At the WC level, Bi₃Sr₂ (space group Immm) (remark: doubtful: it includes the strain energy of another functional's geometry) shows a formation energy from the elements of -0.80 eV/atom.
At the r2SCAN+SOC level, AlGa₂Sr (space group Pnma) (remark: doubtful: it includes the strain energy of another functional's geometry) shows a formation energy from the elements of -0.49 eV/atom.
At the MACE-MPA-0 (machine-learned potential) level, IrSiSr (space group P4/nmm) (remark: doubtful: it relaxed to a cell whose proportions differ from the given one's by over 8%) shows a formation energy from the elements of -0.73 eV/atom.
According to PBEsol, SiY₃ (space group Pnma) has a formation energy from the elements of -0.46 eV/atom.